Computed values

Crystal  Space group  Case  Functional  Calculated E_g (direct) [eV]  observed
C  Fd-3m  +2.4% biaxial strain in the (110) plane, other dimensions held  HSE06  6.362  unstrained C (diamond, Fd-3m): smallest direct gap 7.4 eV (single crystal, 300 K, type IIa, optical)
wurtzite CdS  P63mc  -  DD-r²SCANH  2.560  band gap 2.42 eV (bulk)
Al1 B1 Ga1 P3  No. 20  on the lattice of GaAlBAs3  DD-RSH-CAM  2.218  -
ZnHgTi2O6  R3  +2.4% uniaxial strain along [0001], other dimensions held  PBEsol  2.396  -